First-principles data

Crystal & Space group & Functional & Remark & Energy of mixing from Ba2ZrTiO6 and Sr2ZrTiO6 in the P4/mmm structure [meV/atom] \\
\hline
orthorhombic TiZrSrBaO₆ & Pmmm, orthorhombic & r2SCAN & doubtful: the cell and its end members may not have kept one structure & 2.508 \\